DFT results

formula & symmetry & case & method & remark & result \\
\hline
ordered CuS0.5Te0.5 & I-42d & - & LDA & doubtful: it relaxed to a cell whose proportions differ from the given one's by over 8%; without LO-TO splitting & top zone-centre optical mode 382 cm⁻¹ \\
HfZrCu & P4/nmm & - & PBEsol & - & bulk modulus 124 GPa \\
Ba2Zn4AlGaIn2 & Amm2 & - & r2SCAN & - & density of states within about 0.2 eV of the Fermi energy 0.380 states/eV per atom \\
La2YFeRu2Si6 & C2 & - & PBEsol & - & cell volume per atom 17.9 Å^3/atom \\
TaNbCo3Cu & R3m & -1.5% biaxial strain in the (0001) plane & r2SCAN+SOC & - & cell volume per atom 12.4 Å^3/atom \\
NaKSeS & P3m1 & - & rMS-RPBEl & - & effective mass of electrons 0.32 m_0 \\
lithium disulfide (LiS) & P-1 & - & PBEsol & - & total (electronic + ionic) dielectric constant 9.9 \\
AgZnAsO4 & I-4 & - & PBEsol+D3 & - & effective mass of electrons 0.33 m_0 \\
RbKPtC2 & P3m1 & - & r2SCAN & doubtful & mean high-frequency relative permittivity 6.666; n_avg (long-wavelength limit, mean over directions) 2.582 \\
MgInAlO4 & R3m & +3% uniaxial strain along [0001], other dimensions held & PBEsol0 & - & calculated E_gap 4.71 eV \\
La2Pt & I4/mcm & - & HSEsol & - & bulk modulus 60 GPa \\
FeRu3Ga12 & Amm2 & +1.2% biaxial strain in the (001) plane & PBEsol & - & lowest ω_opt(Γ) (< 0 if imaginary) 62.49 cm⁻¹ \\